Calculated properties

crystal & case & theory & remark & adsorption energy (negative if bound) [eV] \\
\hline
WF$_{6}$/α-cristobalite SiO$_{2}$(101), surface groups: 2.4 OSiMe3 nm⁻² + 2.4 OH nm⁻² & not dissociated, surface concentration 0.61E14 cm-2 & CCSD(T)-corrected RPA+rSE//r2SCAN+rVV10 & not checked against measurements; one of several forms of this termination & -0.33 \\